Simulation summary

As1 Br6 Ni1 Tl1 (P312, no. 149) by r2SCAN+U+rVV10 shifted to the HSE06 gap → long-wavelength index of refraction 2.25, high-frequency dielectric constant 5.06, refractive index at 589 nm 2.40, birefringence in the long-wavelength limit 0.010, optical anisotropy Δn (589 nm) 0.010, Abbe number 11
Al2 Pd1 Zr1 (Pnma, no. 62) by DFT (r2SCAN) → formation energy from the elements -0.7 eV per atom
Hf1 Rh4 (I4/m, no. 87) by DFT (r2SCAN) → mean atoms-in-molecules (AIM) charge on Hf 1.76 e, mean atoms-in-molecules (AIM) charge on Rh -0.44 e
Au3 Ir2 La6 Pt1 (C2/m, no. 12) by DFT (r2SCAN) → imaginary part of the dielectric constant due to interband transitions at 3 eV 11, imaginary part of the dielectric constant due to interband transitions at 5 eV 7.1